Compound, Symmetry, Method, Remark, Result
PtZr3B3, "Cmcm, no. 63", DFT (r2SCAN), -, crystal density 8.78 g/cc; energy relative to the most stable decomposition products 63 meV atom⁻¹; atomization energy per atom 6.87 eV per atom; density of states at the Fermi level 0.34 per eV per atom
CuPd2Co, "P-6m2, no. 187", DFT (r2SCAN), -, largest atomic magnetic moment 2.21 μ_B; magnetic polarization J 0.54 T; abs(P(EF)) 67 %; energy advantage of parallel spin alignment over the best alternative arrangement 13 meV per magnetic atom
Zn2SnO6C, "P-1, no. 2", r²SCAN+rVV10, -, E_form -1.65 eV per atom
triclinic TaBiO4(1-10) surface, -, DFT (r2SCAN), -, γ_surf 0.79 J m⁻²
ilmenite-type MnGeO3, "R-3, no. 148", r²SCAN+U, -, net magnetic moment μ 0.00 Bohr magnetons per atom
NbTi4N4, "I4/m, no. 87", DFT (r2SCAN), -, net magnetic moment μ 0.00 Bohr magnetons per atom
IrTiO4, "P2/c, no. 13", DFT (r2SCAN), -, net magnetic moment μ 0.00 Bohr magnetons per atom
MoCrGaTe4, "P3m1, no. 156", r²SCAN+rVV10, the magnetic order is undecided, abs(P(EF)) 99 %
Sc2ZrSiP2S12, P-1, r²SCAN+rVV10, -, E_form -1.14 eV per atom
Fe2CrP3(101) surface, "Pnma, no. 62", DFT (r2SCAN), -, workfunction 5.00 eV
Bi4SnIn2Cd, "I-42m, no. 121", r²SCAN+rVV10, -, crystal density 7.14 g/cc; energy relative to the most stable decomposition products 42 meV atom⁻¹; atomization energy per atom 2.51 eV per atom; density of states at the Fermi level 0.03 per eV per atom
Ti3Cu2Al, Fd-3m, DFT (r2SCAN), -, net magnetic moment μ 0.49 Bohr magnetons per atom